Computed values

Task: estimate the DD-r²SCAN result for Al on Si's site next to interstitial Cr in diamond cubic Si (space group Fd-3m) (in its lowest form at each charge).
Answer: P_min (q = 0), lowest principal value of the elastic dipole tensor Pij (P > 0 for expansion) 6.8 eV, median of the three elastic dipole tensor eigenvalues for the defect with charge 0 (positive when the crystal tends to expand) 6.8 eV and largest principal value of the elastic dipole tensor in charge state 0 (positive for lattice expansion) 8.9 eV

Task: estimate the r²SCAN+rVV10//rev-vdW-DF2 result for the reaction AlI3* → AlI2* + I* on Al-terminated γ-TiAl(110) precovered with 3.7 CH3CH(CH3)O per nm² (supercell area of 1.37 nm²) (remark: the same calculation in rev-vdW-DF2 missed its lab check on clean surfaces' barriers; the saddle has no imaginary mode on a rigid slab; the layer rearranges into a higher form than its reference, and a lower one may exist; the search may have missed a lower arrangement of the layer; the barrier may be too low, as DFT didn't follow the whole path; any barrier to entering the layer is left out; an earlier saddle may be higher; the slab's lower magnetic state isn't used).
Answer: transition-state level on the energy profile, with the gas-phase reactant as zero -0.72 eV

Task: estimate the HSE06 on r²SCAN geometries result for a hydroxyl's O at interstitial H (charge -1; with two electrons trapped on metals) in amorphous In-Ga-Zn-O (In:Ga:Zn = 1:2:1) (remark: such values missed their lab check; a learned potential made the glass; some sites may ionize in a larger cell; most sites include a lasting rearrangement of the glass; most sites are probably less stable than at charge +1).
Answer: mean abs(C_Q) of ¹⁷O over 33 sites 5.93 MHz, minimum magnitude of the ¹⁷O quadrupolar coupling constant C_Q over 33 sites 3.84 MHz, highest absolute value of C_Q(¹⁷O) across 33 sites 8.31 MHz, 1σ spread in the magnitude of C_Q(¹⁷O) across 33 sites 1.07 MHz, size of the quadrupole coupling C_Q of ¹⁷O, mean over the 4 sites where it's bonded to 2 Ga 7.24 MHz and mean magnitude of the ¹⁷O quadrupolar coupling constant C_Q over the 5 sites coordinated by 1 Ga and 1 Zn 6.57 MHz

Task: estimate the r²SCAN+rVV10 result for one Pb atom on free-standing monolayer 1T-TiS2 with two S vacancies, one in each face and as close as they can be (where it lands) (remark: this method missed its lab check).
Answer: normal distance to the central plane of the 2D layer 2.48 Å

Task: estimate the TASK on r²SCAN geometries result for BAs (F-43m) at a substitutional S doping level of 5.7×10²⁰ cm⁻³ (As-site dopant fraction x = 1.56%) (periodic dopants in charge state q = 0, undoped lattice parameters from r2SCAN, w/o SOC) (remark: not checked against measurements).
Answer: EF relative to the CB edge (undoped host, rigid bands, equal number of added electrons) 0.205 eV and Fermi-level density of states N(EF) for the same number of electrons in rigid host bands 4.4e+21 per eV per cm³

Task: estimate the DFT-HSE06 result for a Pᵢ center in cubic boron nitride (space group F4̄3m) (in the lowest-energy configuration along its migration path) (remark: a rival form or path lies close; not checked against measurements).
Answer: V_rel (q = +1, EF = VBM) 16.4 Å3 and V_rel (q = +1, EF = CBM) 17.0 Å3

Q: What does DFT-HSE06 give for Al on Si's site next to Sc on Si's site in 4H-SiC (space group P63mc) (in its lowest form at each charge) (remark: not checked against measurements)?
A: The lowest eigenvalue of the elastic dipole tensor in charge state -1, with the Fermi level at the VBM (positive for lattice expansion) is 15.3 eV, the elastic dipole tensor, middle principal component, q = -1, EF at VBM, positive if the defect expands the lattice is 19.9 eV and the largest elastic dipole eigenvalue at charge -1, Fermi energy at the valence-band maximum (positive if the lattice expands) is 20.6 eV.

Q: What does r²SCAN+rVV10 on rev-vdW-DF2 geometries give for an ordered monolayer of the carboxylic acid C19H38O2 (R-COOH → RCOO* + ½ H2, R = octadecyl) on bare β-Mo₂N-type tetragonal W₂N(001) (5.46 molecules/nm², 1 per cell) (remark: not checked against measurements)?
A: The work function of the unfunctionalized surface is 3.92 eV.

Q: What does harmonic transition-state theory on r²SCAN+rVV10//rev-vdW-DF2 give for the reaction Ni(CO)₄* → Ni(CO)₃* + CO* on Al/Ni-terminated NiAl(110) precovered with 5.3 CH₃ per nm² (supercell area of 0.94 nm²) (remark: the same calculation in rev-vdW-DF2 missed its lab check on clean surfaces' barriers; may be too fast, as any rise to the separated fragments isn't counted)?
A: The lg(k_fwd/s⁻¹) at 200 °C is 10.2.

Task: estimate the r²SCAN+rVV10 result for a H monomer on bare TiC(100) (remark: not checked against measurements).
Answer: adsorption energy relative to the free atom (negative = bound) -2.872 eV

Task: estimate the r²SCAN on r²SCAN+rVV10 geometries result for an F atom (bonded to Cu of the surface) of reacted HF (split into F (on Cu) and H (on O)) on pristine Cu₂O (111) facet (surface concentration Γ = 0.81 nm⁻²) (remark: another termination may be more stable; the surface is metastable, as it has a lower form; includes a rearrangement of the slab; other products may be lower).
Answer: initial-state Bader charge of F (no core hole) -0.72 e, QTAIM charge of F in the presence of the core hole, including the hole's charge -0.01 e and number of electrons gained by the adsorbate on core-hole formation from Bader analysis, which overestimates the charge transfer 0.29

Task: estimate the DFT-r2SCAN result for a Zn atom (with a share of the trapped electrons; neighbours O at 1.89, 2.05 and 2.07 Å; nearest metal In at 2.46 Å; 3.06 Å from the defect) at an O vacancy holding one H (charge -1; as H on metal; the missing O was bonded to 3 Zn; nearest metals Zn at 1.7 Å, Zn at 1.7 Å, Zn at 2.8 Å, Zn at 3.1 Å and In at 3.1 Å) in amorphous In-Zn oxide (In:Zn = 1:2) (remark: such values missed their lab check; a learned potential made the glass; it may ionize in a larger cell; metals trap two of the electrons, and in HSE06 such forms are almost never as stable as charge +1; includes a lasting rearrangement of the glass).
Answer: electric quadrupole interaction constant C_Q(⁶⁷Zn) -24.4 MHz and EFG asymmetry parameter η 0.62

Q: What does rev-vdW-DF2 give for Rh(CH₂CHCH₂)₃ adsorbed on Rh(111) with an O precoverage of 10.2 nm⁻² (supercell area of 1.57 nm²) (remark: an adsorbed state may be short-lived)?
A: The adsorbate-induced work function change is -1.99 eV.

Q: What does ωB97M-V//r²SCAN+rVV10 give for Zr(NMe2)4 adsorbed on hydroxylated wurtzite ZnO(0001), with 5.6 bridging OH per nm² (molecular adsorption, coverage 0.92 nm⁻²) (remark: not checked against measurements; the slab has an unscreened polarization field; a bond of the surface opens)?
A: The Ead (negative values indicate attraction to the surface) is -3.49 eV.

Task: estimate the r²SCAN molecular dynamics result for the recoil ejection of AlF from the surface of initially adsorbate-free Al(111) slab with F added at an areal density of 21.8 nm⁻² (outward-normal kick to the whole AlF group incl. shared ligands, 3 Al-Al, 5 Al-F and 1 F-Al bonds to the surface, Al 1.01 Å below the highest atom, 0.83 nm² cell, 0 K) (remark: this method missed its lab check on differences between elements' cohesive energies; it passes close to another atom; the threshold for a recoil of one of its atoms alone could be quite different).
Answer: ejection threshold energy, Al leaving as AlF₃ 12.6 eV

Q: What does r²SCAN+rVV10 give for a metal-ferroelectric-metal stack of (001)-oriented Pca2_1 Hf₀.₅Zr₀.₅O₂ and Si-terminated CoSi₂(001) at zero bias (8 cation planes thick, ordered alloy, fluorite-type CoSi2 strained to fit the film, abrupt single-domain model, polarization counted from cubic fluorite, with 1/2 F added for each outermost cation at its top interface, polarized toward the top interface, at the interface that the polarization points toward) (remark: not checked against measurements; the electrode is strained by up to 5.1%)?
A: The number of contacts from film Zr to electrode Si, normalized by interface area is 15.1 per nm², the shortest distance from a film zirconium atom to an electrode silicon atom is 2.98 Å and the average contact length d_avg from zirconium in the film to silicon in the electrode is 3.20 Å.

Q: What does DFT-r2SCAN give for a Zn atom (bonded to 4 O; 3.80 Å from the defect) at interstitial H (charge +1; as a hydroxyl; nearest metals Ga at 2.4 Å, Ga at 2.5 Å, Ga at 2.6 Å, Zn at 2.9 Å and Zn at 3.1 Å) in amorphous oxide of Ga and Zn in the atomic ratio 1:1 (remark: not checked against measurements; a learned potential made the glass; includes a lasting rearrangement of the glass; without the cell's charged background, about 0.2 eV higher per unit of positive charge; with the core hole its sign may differ)?
A: The initial-state ΔBE(Zn 1s) vs. the Zn mean in the defect-free film is 0.12 eV and the Zn 1s binding energy shift without final-state effects, relative to the same atom in the absence of the defect is -0.11 eV.

Q: What does ωB97M-V//ωB97X-D3(BJ) give for the post-reaction complex for the gas-phase ligand metathesis In(CH₃)₃ + SnCl₄ → In(CH₃)₂Cl + Sn(CH₃)Cl₃ (spin multiplicity 1) (remark: not checked against measurements)?
A: The relative enthalpy at 298 K (vs. separated reactants) is -145.4 kJ/mol.

Q: What does ωB97M-V//ωB97X-D3(BJ) give for the reactant complex of the gas-phase oxidative addition NbHCp2 + SiH2Cl2 → NbH2(SiHCl2)Cp2 (triplet state) (remark: not checked against measurements)?
A: The relative enthalpy at 298 K (vs. separated reactants) is -20.5 kJ/mol.

Task: estimate the DD-PBE0 on HSE06 geometries result for Pt on Mg's site in MgO (space group Fm-3m) (charge -1, spin 1/2, about D4h symmetry, nucleus: Pt with 6 O at 2.24 to 2.45 Å, part of the defect and with the most spin).
Answer: net spin within the atom's Voronoi cell 0.762 electrons

Task: estimate the LAK on r²SCAN geometries result for an O atom (bonded to 3 In and 1 Zn; 3.34 Å from the defect) at interstitial H (charge -1; as a hydroxyl; nearest metals Zn at 2.4 Å, Ga at 2.4 Å, Ga at 2.5 Å, Ga at 2.7 Å and In at 2.9 Å) in amorphous In-Ga-Zn-O (In:Ga:Zn = 3:2:1) (remark: such values missed their lab check; a learned potential made the glass; metals trap two of the electrons, and in HSE06 such forms are almost never as stable as charge +1; includes a lasting rearrangement of the glass).
Answer: C_Q (e²qQ/h) of ¹⁷O 1.79 MHz

Q: What does LAK ΔSCF on r²SCAN geometries give for an In atom (with a share of the trapped electrons; neighbours O at 2.09, 2.23, 2.31 and 2.42 Å; nearest metal Zn at 2.79 Å; 1.69 Å from the defect) at an O vacancy with one H 2.7 Å away (charge -1; as H on metal; the missing O was bonded to 2 In and 1 Zn; the metals nearest to the vacant site are Zn at 1.7 Å, In at 1.7 Å, In at 2.3 Å, Zn at 3.2 Å and In at 3.3 Å) in low-density a-InGaZnO₄ model with ρ = 5.53 g·cm⁻³ (remark: not checked against measurements; a learned potential made the glass; metals trap two of the electrons, and in HSE06 such forms are almost never as stable as charge +1; without the cell's charged background, about 0.2 eV higher per unit of positive charge)?
A: The In 3d XPS binding energy shift vs. the mean over In atoms in the defect-free film is -0.51 eV.

Task: estimate the B3LYP-D4/C-PCM result for the first transition state in the aqueous cleavage of the Si-O bond of Si(OH)2F-OH by HF with H3PO4 (3 further explicit waters, etchant at 1 mol/L, its parts already together, associative path; at this point: Si-F forms and H transfer).
Answer: r(Si–O_leaving) 1.639 Å, absolute value of the imaginary frequency 177 cm-1, internuclear distance of the nascent Si–F bond 2.320 Å and angle between the forming bond and the leaving-group bond 85 degrees

Task: estimate the rev-vdW-DF2 result for the reaction SiH3N(CH3)2* → N(CH3)2* + SiH3* on Ni-terminated δ-Ni2Si(100) (axes b < a < c) precovered with 2.9 CH2CHCH2 per nm² (supercell area of 1.05 nm²) (remark: the barrier may be too high, as the path starts above the reactants' lowest state; the layer rearranges into a higher form than its reference, and a lower one may exist).
Answer: d(N–Si) at the transition state for the bond being cleaved 2.63 Å, imaginary frequency of the transition state (magnitude, rigid slab) 92 cm-1, net adsorbate charge at the transition state from Bader analysis -0.54 e and ΔE_ZPE‡ for the forward reaction 0.04 eV

Q: What does ωB97X-D3(BJ) give for gaseous PtCpMe3⁺ (doublet, cation of: (cyclopentadienyl)trimethylplatinum)?
A: The zero-point energy is 5.338 eV.

Task: estimate the LAK on r²SCAN geometries result for an O atom (bonded to 1 Ga and 2 Zn; 3.27 Å from the defect) at interstitial H (charge -1; as H on metal; nearest metals Ga at 1.5 Å, Ga at 3.3 Å, Zn at 3.3 Å, Ga at 3.3 Å and Ga at 3.4 Å) in amorphous Ga-Zn oxide (Ga:Zn = 2:1) (remark: such values missed their lab check; a learned potential made the glass; usually not the lowest form at this charge; includes a lasting rearrangement of the glass).
Answer: C_Q (e²qQ/h) of ¹⁷O 4.34 MHz

Q: What does DFT-PBEsol give for Sn at the coincidence interface of Ru(0001) with Ti(0001) (one solute atom per 1.01 nm², matched at 16:13 surface cells, rotated by 13.9°, Ti strained by 2.2% and 2.2%) (remark: not checked against measurements; an idealized interface, with no sites tried inside the Ti)?
A: The ΔE_seg for the most stable segregation site, bulk Ru substitutional reference (negative = attractive) is -0.69 eV.

Task: estimate the rev-vdW-DF2 result for an ordered monolayer of the phosphonic acid C12H27O3P (R-PO(OH)2 → RPO3H* + ½ H2, R = dodecyl) on bare Pd(111) surface (remark: this kind of calculation missed its lab check; r2SCAN+rVV10's magnetism here may be an artefact; at one density or more, without spin, though the layer may be magnetic).
Answer: coverage Γ of lowest E per molecule (tested at 3.81, 4.36 and 5.09) 3.81 molecules/nm²

Q: What does HSE06 on r²SCAN geometries give for an In atom (bonded to 6 O; 3.74 Å from the defect) at interstitial H (charge -1; as H on metal; nearest metals In at 1.8 Å, Ga at 2.1 Å, In at 2.7 Å, In at 2.9 Å and In at 3.3 Å) in amorphous oxide of In and Ga in the atomic ratio 3:1 (remark: such values missed their lab check, which had only other elements; a learned potential made the glass; usually not the lowest form at this charge; the sign means little, as η is near 1)?
A: The ¹¹⁵In C_Q is -120 MHz.

Q: What does r²SCAN on HSE06 geometries give for a Zr_{Ga} center in zincblende gallium monoarsenide (charge 0, spin 1/2, about D2 symmetry, nucleus: Zr with 4 As at 2.61 Å, part of the defect and with the most spin) (remark: hardly checked against measurements for such a metal; another electronic state than HSE06's; the orbital term is left out, and may be large; the isotropic part lacks core polarization; in a test radical the isotropic part was over 25% off the all-electron value)?
A: The ⁹¹Zr anisotropic hyperfine coupling constant b (A∥ = a + 2b) is -2.77 MHz.

Q: What does DFT-r2SCAN give for Mg interstitial at a perfect basal screw dislocation in hexagonal aluminium nitride (space group P6₃mc) (Burgers vector 1/3⟨11-20⟩, line along ⟨11-20⟩, core structure: shuffle set, in the middle of a six-membered ring, one defect per 12.4 Å of line) (remark: this method missed its lab check in Si; the core shifts or is rebuilt, so it depends on the defects' spacing)?
A: The dislocation binding energy for a Fermi level 0.28 eV above the valence band maximum, positive if attractive is 1.51 eV and the dislocation binding energy for a Fermi level 4.6 eV above the valence band maximum, positive if attractive is 6.22 eV.

Task: estimate the r²SCAN+rVV10 result for the etch step (*Ge)(*GeH)GeCl2 + HCl(g) → (*Ge)GeCl3 + *GeH2 (HCl breaking the Ge-Ge chain bond; once the site has reacted with 1 HCl) on H-Ge(110) surface with each top Ge atom singly terminated (cell area 1.36 nm²) (remark: its k-points omit Γ, so the gap may be too wide).
Answer: calculated band gap of the thin slab before the reaction step, including surface states 1.72 eV